First-principles data

When In_5 cluster on monolayer MoTe$_{2}$ (lowest in energy among the flat-lying isomers) is calculated with r²SCAN+rVV10, the d$_{min}$(In-In) in the cluster is 2.94 Å, the shortest adsorbate–Te(surface) distance is 2.99 Å, the q$_{B}$(cluster) is 0.72 e, the net spin magnetization of the cluster by Hirshfeld partitioning is 0.0 Bohr magnetons and the E$_{adh}$, frozen free-cluster reference (positive = bound) is 2.40 eV.